Computed values

Compound; System; Method; Remark; Result
MoBr* dissociation into Mo* and Br* on O-precovered, Si-terminated tetragonal MoSi2(112) (12.1 O/nm²); 1.24 nm² cell; harmonic transition-state theory on rev-vdW-DF2; "this method missed its lab check on clean surfaces' barriers; the surface itself rearranges; the layer rearranges into a higher form than its reference, and a lower one may exist; an adsorbed atom has sunk below the surface; the layer has a lower arrangement that the search missed; may include a further rebuilding of the surface"; log10 of the backward rate constant in s⁻¹ (300 °C, per site at unit coverages) 9.9
Mg-doped polar orthorhombic ZrO2 (Pca2₁) with Mg on 3.12% of cation sites and charge-compensating vacancies on 1.56% of O sites; (001) film at 0% biaxial strain, one quasi-random Zr31MgO63 cell, uniform polarization reversal with oxygen crossing the cation planes, through Pbcm; r2SCAN meta-GGA; not checked against measurements; "switching barrier 138.6 meV per formula unit; energy of the reversed state relative to the start, with the dopants left in place 0.0 meV per formula unit; spontaneous polarization (half the charge switched along c) 66.9 μC/cm²"
antipolar orthorhombic Pbca ZrO2 with an antimony cation fraction of 6.25% and a compensating oxygen-vacancy concentration of 1.56% of O sites; stress-free, one quasi-random Zr30Sb2O63 cell; r²SCAN+rVV10; -; volume per cation site 33.98 Å³
H-passivated Ge(001) (2×1) in which the first atom's dimer partner is one Sb atom; reaction H* + H* → H2(g) (recombinative desorption) at neighbouring atoms of two dimers in one row (Ge-H and Ge-H), no H on Sb, 2.56 nm² cell; r²SCAN+rVV10; -; "zero-point correction to the activation barrier -0.07 eV; zero-point correction to the reaction energy (to the separated products) -0.14 eV"
amorphous In-Ga-Zn-O (In:Ga:Zn = 3:1:1); "Zn atom (bonded to 4 O; 2.29 Å from the defect) at interstitial H (charge -1; as H on metal; nearest metals Zn at 1.7 Å, In at 1.9 Å, Zn at 2.3 Å, In at 2.7 Å and In at 3.3 Å)"; LAK on r²SCAN geometries; "such values missed their lab check; a learned potential made the glass; usually not the lowest form at this charge; includes a lasting rearrangement of the glass"; quadrupole coupling C_Q of ⁶⁷Zn 31.2 MHz
cyclo[CH(O)CHCHCHCHCH]* decomposition to C6H6* and adsorbed atomic oxygen on the (10-15) surface of ruthenium; -; r²SCAN+rVV10//rev-vdW-DF2; the same calculation in rev-vdW-DF2 missed its lab check; activation barrier from the adsorbed reactant 0.60 eV
gaseous SiH(NCO); name: hydrido(isocyanato)silicon; ωB97M-V without VV10//ωB97X-D3(BJ); -; dipole moment 1.40 D
β-Si3N4; nitrogen-site vacancy, charge +3, on the N site with 3 Si at 1.73 Å, atom: N with 3 Si at 1.66 to 1.77 Å, 2.8 Å from the defect; HSE06 ΔSCF on r²SCAN geometries; such values missed their lab check; "core-level N 1s binding-energy shift (relative to the same site in the perfect crystal) 2.18 eV; core-level N 1s binding-energy shift (relative to the mean over N's sites in the perfect crystal) 2.28 eV"
CH3-precovered Rh(111) (6.0 CH3 per nm²) with adsorbed CH2; 1.01 nm² cell; rev-vdW-DF2; the search may have missed a lower arrangement of the layer; "shortest bond from adsorbate C to surface Rh 2.00 Å; shortest bond from adsorbate H to surface Rh 1.81 Å; longest C-H bond length within the adsorbate 1.21 Å"
clean Si(001)-2×1; "reaction AsH3(g) → AsH2* + H* (dissociative adsorption; AsH2 goes to the Si atom and H to the Sb atom) at the two atoms of one dimer (bare Si and bare Sb), 2.36 nm² cell"; transition-state theory on HSE06-D3(BJ)//r²SCAN+rVV10; "r2SCAN+rVV10 missed its lab check on barriers; a barrierless path may exist; a lower path may exist; its electronic state is in doubt"; "log10 of the rate of crossing the barrier in s⁻¹ (from the gas at 1 Torr, per free site, 400 °C) 1.4; log10 of the rate of crossing the barrier in s⁻¹ (from the gas at 1 Torr, per free site, 600 °C) 1.8; log10 of the rate of crossing the barrier in s⁻¹ (from the gas at 1 Torr, per free site, 800 °C) 2.2; log10 of the rate of crossing the barrier in s⁻¹ (from the gas at 1 Torr, per free site, 1000 °C) 2.4"
SiI2CH2CHCH2* → SiICH2CHCH2* + I* on the Si-terminated CoSi2(111) surface; -; rev-vdW-DF2; not checked against measurements; reaction energy (each species adsorbed separately) -0.26 eV
Si; substitutional silver dopant, charge -2, spin 1/2, about C1 symmetry, nucleus: Si with 4 Si at 2.36 to 2.37 Å, 3.85 Å from the atom with the most spin; HSE06 hybrid DFT; the isotropic part lacks core polarization; "principal ²⁹Si hyperfine value (smallest in size) -28.0 MHz; principal ²⁹Si hyperfine value (middle in size) -28.9 MHz; principal ²⁹Si hyperfine value (largest in size) -40.8 MHz"
AlH3* on Al-terminated Al3Ta(110); -; detailed balance with unit sticking on rev-vdW-DF2; this method missed its lab check on binding energies; "log10 of the desorption rate constant in s⁻¹ (200 °C) -5.3; log10 of the desorption rate constant in s⁻¹ (300 °C) -1.5; log10 of the desorption rate constant in s⁻¹ (400 °C) 1.1"
Au_2 on the (101) surface of α-cristobalite SiO2 bearing 4.9 F atoms per nm²; lowest flat-lying form; r²SCAN+rVV10; -; "shortest Au-Au distance within the cluster 2.46 Å; shortest distance to a surface F atom 2.45 Å; net Bader charge on the cluster 0.03 e; net Hirshfeld spin moment on the cluster 0.0 μB; adhesion energy against the free cluster frozen in this shape (positive if bound) 0.61 eV"
Cl-doped Σ11 (113)[1-10] symmetric tilt grain boundary in fcc Ir; one solute atom per 0.86 nm²; DFT (PBEsol); only its sign in r2SCAN was checked against measurements; Rice-Wang change in the work of separation per solute atom (negative if embrittling) (solute left where the cleavage finds it) -5.01 eV
InGaZnO4 with an amorphous structure; "In atom (with a share of the trapped electrons; neighbours O at 2.24, 2.32, 2.33 and 2.45 Å; nearest metal Ga at 3.06 Å; 3.96 Å from the defect) at an O vacancy holding one H (charge -1; as H on metal; the missing O was bonded to 2 In and 1 Ga; nearest metals Ga at 2.1 Å, Ga at 2.3 Å, In at 2.6 Å, In at 2.8 Å and In at 3.5 Å)"; r2SCAN meta-GGA; "not checked against measurements; a learned potential made the glass; it may ionize in a larger cell; metals trap two of the electrons, and in HSE06 such forms are almost never as stable as charge +1; without the cell's charged background, about 0.2 eV higher per unit of positive charge; with the core hole its sign may differ"; "initial-state In 1s binding-energy shift (relative to its element's mean in the defect-free film) 0.06 eV; initial-state In 1s binding-energy shift (relative to the same atom without the defect) -0.54 eV"